Task: estimate the DFT (r2SCAN) result for a neutral O vacancy (site 2 of 2) in Ti6C2NO3 in C2/m (36-atom cell).
Answer: density of states within about 0.4 eV of the Fermi level 0.423 states/eV per atom

Q: What does r2SCAN+SOC give for a neutral Pd-on-In antisite in YPd9In2 in P4/mmm (24-atom cell)?
A: The density of states within about 0.4 eV of the Fermi level is 0.782 states/eV per atom.

Task: estimate the SevenNet-l3i5 (machine-learned potential) result for Sc incorporated on the Sn sublattice (Sc_{Sn}) in TiSn2O4 in P4_2/mbc (substituted fraction x = 1/8).
Answer: substitution energy -3.25 eV

Q: What does DFT (r2SCAN) give for Ta substituting for Ge in β-Ge3N4 in P63/m (1 in 12)?
A: The lattice constant a is 8.054 Å, the lattice constant c is 3.126 Å, the mean distance from the doped site to its 4 nearest neighbours is 1.966 Å and the change in volume per atom is 2.561 %.

Q: What does hybrid DFT (HSE06) give for YLuO3 in R3c?
A: The calculated band gap is 6.03 eV.

Q: What does DFT-PBEsol give for Ni2Co2Ru3 in R-3m?
A: The net moment is 0.33 μB per atom.

Task: estimate the DFT-PBEsol result for a neutral C self-interstitial (C_{i}) in CrWNb2C2 in P4mm (24-atom simulation cell, with respect to the elemental phases).
Answer: defect formation energy 0.89 eV

Task: estimate the WC result for the (110) facet of SiN2 in Pa-3 (9.4 Å thick film).
Answer: calculated band gap 0.73 eV

Q: What does DFT (r2SCAN) give for Ni incorporated on the Pt sublattice (Ni_{Pt}) (site 3 of 3) in AuPt5 in P4/mmm (5% Ni-doped)?
A: The spin polarisation near the Fermi level is -11.14 %, the net spin moment of the cell is 4.184 μB and the largest spin moment on one atom is 1.141 μB.

Task: estimate the DFT (LDA) result for VMoB2 in Pmc21 (remark: doubtful: it includes the strain energy of another functional's geometry).
Answer: energy of formation -0.72 eV per atom

Q: What does DFT (r2SCAN) give for the (001) facet of TaHf2Ge6 in C222 (6.9 Å thick film)?
A: The work function is 4.02 eV.

Task: estimate the DFT (r2SCAN) result for a neutral W-on-vanadium antisite (W_{V}) (site 2 of 6) in ordered V7W0.5Mo0.5 in Cmmm (32-atom simulation cell, with respect to the elemental phases).
Answer: defect formation energy -0.09 eV

Task: estimate the MACE-MPA-0 (machine-learned potential) result for Ag substituting for Pt in PtNiAl2 in I-4m2 (1 in 9).
Answer: substitution energy 1.99 eV

Task: estimate the WC result for the (110) surface of Ir3Ni in P4/mmm (7.6 Å film).
Answer: density of states within about 0.2 eV of the Fermi level 1.587 states/eV per atom

Task: estimate the DFT-PBEsol result for the (11-20) facet of FeNaO6I in P312 (7.5 Å thick film).
Answer: electron affinity 6.58 eV

Q: What does DFT-PBEsol give for ZnTiN2 in Pna21?
A: The volume is 11.8 Å³ per atom.